Simulation summary

compound & space group & case & theory & result \\
\hline
Ge3SiS8 & Cc, #9 & - & HSE06 with spin-orbit coupling where it matters, at 300 K & HSE06 hole DOS mass 1.82 m₀ \\
Ni2TiHfGe2 & P-4m2, #115 & (112) surface plane, spin polarization neglected & DFT (r2SCAN) & γ_surf 2.36 J/m² \\